CaZnMn3Si5O15 (P-1, no. 2) by r2SCAN+U shifted to the HSE06 gap => refractive index n at 37° from [100] (λ = 589 nm) 1.71, refractive index (589 nm, 20° from c) 1.71, real part of the refractive index at 589 nm with the electric field 54° off the b axis 1.72
Cs3YTa2O8 (P-3m1, no. 164) by r2SCAN shifted to the HSE06 gap => refractive index at 589 nm (E ⊥ c) 1.80, RI at 589 nm (along c) 1.82
KSrY(BO3)2 (P2_1/m, no. 11) by r2SCAN shifted to the HSE06 gap => refractive index n at 31° from [100] (λ = 589 nm) 1.67, refractive index along the b axis at 589 nm 1.73, refractive index (589 nm, 46° from c) 1.73
Cs6Br2ClF3 (C2/m, no. 12) by r2SCAN+rVV10 shifted to the HSE06 gap => refractive index along the b axis at 589 nm 1.62, refractive index n at 50° from [100] (λ = 589 nm) 1.62, refractive index (589 nm, 34° from c) 1.65
AcB3O6 (Ibam, no. 72) by r2SCAN shifted to the HSE06 gap => refractive index na at 589 nm 1.68, refractive index along the b axis at 589 nm 1.72, RI at 589 nm (along c) 1.72
SrGe2As2 (P4_2mc, no. 105) by r2SCAN+rVV10 shifted to the HSE06 gap => refractive index at 589 nm (E ⊥ c) 4.90, RI at 589 nm (along c) 4.14
Li2RhF6 (P42/mnm) by r2SCAN shifted to the HSE06 gap => refractive index at 589 nm (E ⊥ c) 1.78, RI at 589 nm (along c) 1.87
CaBr2·4H2O (P-1, no. 2) by r2SCAN+rVV10 shifted to the HSE06 gap => refractive index n at 41° from [100] (λ = 589 nm) 1.66, refractive index (589 nm, 38° from c) 1.70, real part of the refractive index at 589 nm with the electric field 45° off the b axis 1.71